First-principles data

A (1 1 0) slab of IrRhZnSi (F-43m, no. 216) (6.3 Å thin film) was studied in DFT-r2SCAN, where its surface energy σ equals 1.4 J/m2.
Within DFT-HSE06, francium astatide (FrAt) (Pm-3m, no. 221) is found to have a theoretical Eg of 3.4 eV.
Within DFT (LDA), S_C in Hf2Ti2CN3 (P4/mmm, no. 123) (site fraction 1/4) is found to have a density of states within about 0.4 eV of the Fermi energy of 0.388 states/eV per atom.
Within DFT-HSE06, In2GaAlSe6 (C2/c, no. 15) is found to have an atomic volume of 27 Å³ per atom.
Within DFT-PBEsol, ScGa3Al2P6 (C222, no. 21) is found to have an atomic volume of 21 Å³ per atom.
Within LAK, a neutral Au vacancy (next to 6 Sb) in Au4GeSb3 (Pm-3m) (32-atom cell, from the pure elements) (remark: doubtful: it includes the strain energy of another functional's geometry) is found to have a defect formation enthalpy ΔHf of 0.1 eV.
The (100) surface of HfMoGe (Pnma) (10.4 Å film) was studied in DFT-HSE06 (remark: doubtful: it includes the strain energy of another functional's geometry), where its surface energy σ equals 3.0 J/m2.
Within PET-OMAD-S (machine-learned potential), RuPt8 (I4/mmm, no. 139) is found to have an elastic constant C44 of 99.43 GPa, a ν (Hill average) of 0.370, a longitudinal wave velocity of the polycrystalline aggregate of 4.291 km/s, a shear sound speed (polycrystalline) of 1.948 km/s and a Debye characteristic temperature from elastic data of 266.3 K.
Within DFT-r2SCAN, a (0 1 0) slab of TaWMo2 (Immm, no. 71) (6.7 Å thin film) is found to have a theoretical Eg of 0.0 eV.
Y_Sc in Ba2Sc2O5 (P4/mmm, no. 123) (site fraction 1/8) was studied in optB88-vdW+U, where its theoretical widest band gap in the vicinity of the Fermi level equals 1.667 eV and its theoretical energy separation between the highest filled and lowest empty states equals 1.667 eV.
Within HISS, Zr4CuN2 (P21/m) is found to have a density of states within about 0.4 eV of the Fermi energy of 0.298 states/eV per atom.
Within DFT-PBEsol, a (11-20) film of Pd2AsTe (about 8 Å thick) is found to have a density of states within about 0.2 eV of the Fermi energy of 0.469 states/eV per atom.
CaZnPH (P63mc) was studied in HISS, where its conduction-band effective mass equals 0.39 m0.
Within DFT-PBEsol, Co3Al (P-6m2, no. 187) is found to have a density of states within about 0.2 eV of the Fermi energy of 0.758 states/eV per atom, a mean carrier speed at the Fermi energy of 3.077 10⁵ m/s, a spin polarization near the Fermi level of -30.33 % and a max. atomic spin moment ms of 1.616 μB.
Within HISS, MgLa2Y (P4mm, no. 99) is found to have a theoretical Eg of 0.0 eV.
Y substituting for Ca in CaC2N2S2 (C2/c) (12.5% Y) was studied in DFT-PBEsol (remark: doubtful), where its cell spin magnetic moment equals 0.250 μB and its max. atomic spin moment ms equals 0.038 μB.